a-InGaZnO4 (cooling rate 270 K/ps), O atom (bonded to 2 In and 1 Zn; 3.39 Å from the defect) at an O vacancy (charge 0; the missing O was bonded to 1 In and 3 Zn; nearest metals In at 1.4 Å, Zn at 1.7 Å, Zn at 2.1 Å, Zn at 2.4 Å and Ga at 3.7 Å) by r²SCAN (remark: not checked against measurements; a learned potential made the glass; with the core hole its sign may differ) -> O 1s XPS binding energy shift (initial-state approximation) referenced to the mean of all O sites in the defect-free film 0.04 eV, initial-state oxygen 1s core-electron binding energy minus that of the same atom without the defect 0.37 eV